First-principles data

According to TM, WCrMo (Fmm2) has a density of states within about 0.4 eV of the Fermi level of 0.643 states/eV per atom and an energy of mixing from WCr2 and WMo2 in the I4/mmm structure of 37.62 meV/atom. At the rVV10 level, orthorhombic Ta₂Ni (No. 69) shows a density of states within about 0.4 eV of the Fermi level of 0.968 states/eV per atom. At the DFT (PBEsol) level, monoclinic LuScHf₂Ge₈ (No. 8) shows a density of states within about 0.4 eV of the Fermi level of 0.292 states/eV per atom, a shear modulus (Hill average) of 73.02 GPa, a Young's modulus (Hill average) of 177.1 GPa, a highest zone-centre vibration of the computed cell of 264.3 cm⁻¹, an energy of mixing from ScHfGe4 and LuHfGe4 in the Amm2 structure of 2.710 meV/atom and a Poisson's ratio (Hill average) of 0.213. At the v2-sregTM level, trigonal Mn₂NiPt₉ (No. 164) ((0001) in-plane biaxial strain of +2.4%) shows a density of states within about 0.4 eV of the Fermi level of 0.939 states/eV per atom, a spin polarisation near the Fermi level of -5.71 % and a largest spin moment on one atom of 3.793 μB.